Calculations on Y4RhPt6Ge6 [Im-3m] with the RPA on formation and cohesion (on r2SCAN's orbitals) yield a RPA-calculated E_form of -1.01 eV per atom and a RPA cohesive energy of 5.69 eV per atom. With DFT-r2SCAN, we obtain for Ti2MoN4 [P63/m] a magnetic moment per atom of 0.00 Bohr magnetons per atom. Calculations on WN2 [P42/mnm] with DFT-r2SCAN yield a magnetic moment per atom of 0.00 Bohr magnetons per atom. Calculations on the (110) surface plane of SrSi6 [Cmcm] with DFT-r2SCAN yield a work function Φ of 3.64 eV. With vdW-DF-cx, we obtain for ThNI [R-3m] a volumetric mass density of 7.99 g cm⁻³ and an energy relative to competing phases of 90 meV atom⁻¹. Calculations on Mg4(BN2)(CN2)2F [P21/m] with r2SCAN+rVV10 yield a magnetic moment per atom of 0.00 Bohr magnetons per atom. With DFT-r2SCAN, we obtain for Ti4Mn2N [Fd-3m] a magnetic moment per atom of 0.38 Bohr magnetons per atom. With DFT-r2SCAN, we obtain for CaNb6Ga [P4/nmm] a magnetic moment per atom of 0.00 Bohr magnetons per atom. With DFT-r2SCAN, we obtain for FeBe4Ge [F-43m] a formation energy from the elements of 0.02 eV per atom. With DFT-PBEsol, we obtain for Sr3NiPd8 [R3m] (remark: the magnetic order is undecided) a largest atom-resolved magnetic moment of 0.59 μ_B, a volume magnetization μ_0M of 0.00 T, an absolute value of the spin polarization at E_F of 0.00 % and an energetic preference for ferromagnetism over the lowest-lying alternative ordering of -3 meV per magnetic atom. With r2SCAN+U, we obtain for NiO [P63/mmc] a maximum altermagnetic splitting ΔE_max of 0.15 eV, an average altermagnetic (AM) splitting of opposite-spin bands of 0.020 eV and an E(lowest non-altermagnetic order) − E(lowest altermagnetic order) of 11.2 meV per magnetic atom. With DFT-r2SCAN, we obtain for Mn4AlSi3 [Cmcm] a largest atom-resolved magnetic moment of 3.02 μ_B, a volume magnetization μ_0M of 0.00 T, an absolute value of the spin polarization at E_F of 0.00 % and an energetic preference for ferromagnetism over the lowest-lying alternative ordering of -37.1 meV per magnetic atom. With DFT-r2SCAN, we obtain for Co3Ni [Pm-3m] a largest atom-resolved magnetic moment of 2.00 μ_B, a volume magnetization μ_0M of 1.71 T, an absolute value of the spin polarization at E_F of 66 % and an energetic preference for ferromagnetism over the lowest-lying alternative ordering of 172 meV per magnetic atom. With r2SCAN+rVV10, we obtain for PtSnO3(CO3) [P1] a volumetric mass density of 6.91 g cm⁻³, an energy relative to competing phases of 192 meV atom⁻¹ and a crystal binding energy relative to isolated atoms of 4.97 eV per atom. Calculations on VMn3C [P4/mmm] with DFT-r2SCAN yield a shear modulus G of 93 GPa and a Young's modulus E of 223 GPa. Calculations on Cs2LaF5 [Pnma] with DFT-r2SCAN yield a computed energy gap of 7.26 eV. With DFT-r2SCAN, we obtain for AuReN2 [P63/mmc] a magnetic moment per atom of 0.00 Bohr magnetons per atom. With DFT-r2SCAN, we obtain for FeRu2 [Cmcm] a volumetric mass density of 11.00 g cm⁻³, an energy relative to competing phases of 51 meV atom⁻¹, a crystal binding energy relative to isolated atoms of 5.70 eV per atom and a DOS at the Fermi level of 0.74 per eV per atom. With DFT-r2SCAN, we obtain for RhSCl [F-43m] a formation energy from the elements of -0.75 eV per atom. Calculations on Rb2CuVO4 [P21/m] with DFT-r2SCAN yield a formation energy from the elements of -2.08 eV per atom. Calculations on TiFeBe4 [P-6m2] with DFT-r2SCAN yield a bulk modulus B of 127 GPa. Calculations on LaScN2 [P4/nmm] with DFT-r2SCAN yield a volumetric mass density of 5.62 g cm⁻³ and a crystal binding energy relative to isolated atoms of 6.08 eV per atom. With DFT-HSE06, we obtain for fluorite-type HgF2 a computed lowest direct bandgap of 2.90 eV. Calculations on Mn3Si4O12 [P-1] with r2SCAN+U+rVV10 yield a formation energy from the elements of -2.68 eV per atom. Calculations on Mo3Fe2C [P4132] with DFT-r2SCAN yield a shear modulus G of 82 GPa and a Young's modulus E of 220 GPa. Calculations on BaTiP2 [P4/nmm] with DFT-r2SCAN yield a volumetric mass density of 4.00 g cm⁻³, an energy relative to competing phases of 23 meV atom⁻¹, a crystal binding energy relative to isolated atoms of 4.63 eV per atom and a DOS at the Fermi level of 0.07 per eV per atom. With DFT-r2SCAN, we obtain for Ti7Mn8Sn5 [I-4m2] a bulk modulus B of 94 GPa. With r2SCAN+rVV10, we obtain for LaGa2P3 [Pc] a magnetic moment per atom of 0.00 Bohr magnetons per atom. With r2SCAN+rVV10, we obtain for AlZrMoS5 [R3m] (remark: the magnetic order is undecided) a largest atom-resolved magnetic moment of 0.19 μ_B, a volume magnetization μ_0M of 0.02 T, an absolute value of the spin polarization at E_F of 33 % and an energetic preference for ferromagnetism over the lowest-lying alternative ordering of 0.0 meV per magnetic atom. With r2SCAN linear response, we obtain for Y2Cu2O5 [Pbam] a magnon bandwidth from linear-response theory of 339 meV, a θ_CW (linear response) of -211 K, a magnon velocity v_m calculated by the linear-response method of 98.9 km s⁻¹ and a linear-response MFA antiferromagnetic transition temperature T_N of 365 K. With DFT-r2SCAN, we obtain for CoNi2Zn [Fm-3m] a shear modulus G of 49 GPa and a Young's modulus E of 136 GPa. Calculations on ZnGa2S4 [Imma] with DFT-HSE06 yield a computed lowest direct bandgap of 1.52 eV.